Calculated properties

Calculations on Hf8Zn (I4/mmm) with PET-OMat-S (machine-learned potential) yield a ΔEf of 0.01 eV atom⁻¹.
With EV93, we obtain for CuAlSnSe4 (#74) an effective mass of electrons of 0.14 m₀.
With DFT-PBEsol, we obtain for U2Nb (#191) (remark: without LO-TO splitting) a highest-frequency Γ mode without LO–TO splitting of 193 cm⁻¹.
Calculations on C2H6N4Se2 (P21/c) with HSE06+D3(BJ) yield an effective mass of electrons of 3.12 m₀.
Calculations on NiSb4Te7 (P-3m1) (at 2 GPa) with optPBE-vdW yield a calculated bandgap of 0.00 eV.
Calculations on Cr3NbHf2N6 (#156) with hybrid DFT (HSE06) yield a net magnetization of 0.62 μB/atom.
With hybrid DFT (HSE06), we obtain for SrMg2Zn2 (#139) a volume of 24.8 Å3/atom.
With DFT-PBEsol, we obtain for Ba6Bi3O2 (#139) a volume of 35.5 Å3/atom.